DFT results

## CdHgSeTe (P3m1), -1.5% uniaxial strain along [0001]
PET-OMAD-S (machine-learned potential) results
total energy per atom referenced to zero strain: 1.262 meV/atom
uniaxial stress (+ tensile, − compressive): -0.833 GPa

## Cu2Sn2Th (P4/nmm), +2% biaxial strain in the (001) plane
DFT (PBEsol) results
total energy per atom referenced to zero strain: 4.790 meV/atom
average in-plane stress (tensile positive): 1.806 GPa

## NiSi2Ti (P4/mmm), +2.4% uniaxial strain along [001], other dimensions held
PET-MAD-S 1.6 (machine-learned potential) results
total energy per atom referenced to zero strain: 6.147 meV/atom
uniaxial stress (+ tensile, − compressive): 6.538 GPa

## La2MnO6Sn (C2/m), +2% uniaxial strain along [100]
PET-OMat-S (machine-learned potential) results
total energy per atom referenced to zero strain: 2.196 meV/atom
uniaxial stress (+ tensile, − compressive): 2.506 GPa